Simulation summary

BEEF-vdW on rev-vdW-DF2 geometries predicts that an ordered monolayer of the carboxylic acid C19H38O2 (R-COOH → RCOO* + ½ H2, R = octadecyl) on (100) face of bare copper (molecules packed at 5.26 per nm², 2 to a cell) (remark: not checked against measurements) has a per-molecule reaction energy ΔEr (from the uncoated surface and gaseous reactant, ΔEr < 0 favorable) of -1.66 eV and a φ (uncoated substrate) of 4.74 eV.